Fe4HgPb (space group P-6m2, no. 187), on the lattice of Ru4HgPb | DFT (LDA) (remark: doubtful) | net magnetization 1.8 μ_B/atom
GdYbAl2O6 (space group P-3m1, no. 164), at 2.5 GPa | r2SCAN+rVV10 (remark: 4f moments left out) | net magnetization 0.7 μ_B/atom
Ni3TeO6 (space group R3, no. 146) | DFT-PBEsol (remark: not the ground state) | net magnetization 0.6 μ_B/atom
D03 Fe3Ni | DFT-PBEsol | net magnetization 2.1 μ_B/atom
NiSnO2Cl2, 2D form | DFT-PBE (remark: doubtful: the k-mesh, or the interpolation on it, may be too coarse) | net magnetization 0.3 μ_B/atom
V5Ni4Si4 (space group I4/m, no. 87) | DFT-PBE | net magnetization 0.0 μ_B/atom
Ni2MgGe (space group Fm-3m, no. 225), on the lattice of Ni2MgSn | DFT-PBE | net magnetization 0.0 μ_B/atom
AlB2-type CrB2 | AM05 | net magnetization 0.1 μ_B/atom
H4Pb2CuO4Cl2 (space group P4mm), +2% biaxial strain in the (001) plane, other dimensions held | DFT-PBEsol | net magnetization 0.1 μ_B/atom
FeCo3 (space group C2/m) | DFT (LDA) | net magnetization 1.8 μ_B/atom
Heusler Cu2CoSn | DFT (LDA) | net magnetization 0.2 μ_B/atom
CrTiMoN3 (space group P3m1, no. 156) | DFT (LDA) | net magnetization 0.4 μ_B/atom
Ni3Zn3CrO8 (space group C2/m, no. 12) | PBE+U | net magnetization 0.0 μ_B/atom
CaCeFe2O6 (space group R32, no. 155) | DFT-PBE | net magnetization 0.5 μ_B/atom
B1 ErS | DFT-PBEsol (remark: not the ground state) | net magnetization 1.1 μ_B/atom
PdNi (space group P-6m2, no. 187), -1.5% biaxial strain in the (10-10) plane | DFT (LDA) | net magnetization 0.5 μ_B/atom
Y6PtNi12Au4 (space group Im-3m, no. 229) | DFT-PBE | net magnetization 0.0 μ_B/atom
L12 TiCo3 (space group Pm-3m) | DFT-PBEsol | net magnetization 0.6 μ_B/atom
VFe3N (space group P4/mmm), -1.5% biaxial strain in the (110) plane | DFT-PBE (remark: doubtful) | net magnetization 0.8 μ_B/atom
VTaO4 (space group P-4m2), at 2.5 GPa | DFT-PBEsol | net magnetization 0.3 μ_B/atom
BaSrLaRuO6 (space group R3, no. 146) | DFT-PBE | net magnetization 0.3 μ_B/atom
Cs2V2O3F2 (space group C2/m) | PBE+U | net magnetization 0.0 μ_B/atom
Rb2Cr2O3F2 (space group Cm, no. 8) | PBE+U | net magnetization 0.0 μ_B/atom
cementite-type Co3C, -3.6% uniaxial strain along [100] | DFT-PBEsol | net magnetization 0.7 μ_B/atom